DFT results

compound & symmetry & functional & result \\
\hline
Sc$_2$PSbO$_8$ & Cmmm, no. 65 & PBEsol & lowest optical phonon at the zone centre (negative if imaginary) 116.2 cm⁻¹ \\
FeCo3Zn4 & P4/mmm & PBEsol & volume 12 Å³ per atom \\